compound & space group & theory & result \\
\hline
triclinic CaCr(CO3)2 & P-1, triclinic & r2SCAN+U & electron density of states mass 6.5 m_e; effective density of conduction states at 300 K 4.2e+20 per cm³; distance to the next conduction band of its spin 1.05 eV; hole density of states mass 29 m_e; effective density of valence states at 300 K 3.9e+21 per cm³; distance to the next valence band of its spin 0.93 eV \\
tetragonal Cs2OsI2Cl4 & I4/mmm, tetragonal & r2SCAN+rVV10 & electron density of states mass 8.5 m_e; effective density of conduction states at 300 K 6.2e+20 per cm³; distance to the next conduction band of its spin 0.04 eV; hole mass 2.2 m_e; hole density of states mass 2.0 m_e; effective density of valence states at 300 K 7.2e+19 per cm³ \\